DFT results

With DFT (r2SCAN), we obtain for YMnCo4 [F-43m] an EFG Vzz (Y) of 0.00 ×10²¹ V/m², an EFG Vzz (Mn) of 0.00 ×10²¹ V/m², an EFG Vzz (Co) of -2.53 ×10²¹ V/m², an EFG asymmetry parameter η at the Co site of 0.00, an unsigned quadrupole coupling constant (QCC) of Co of 25.7 MHz and a frequency of the uppermost Co NQR line of 5.50 MHz.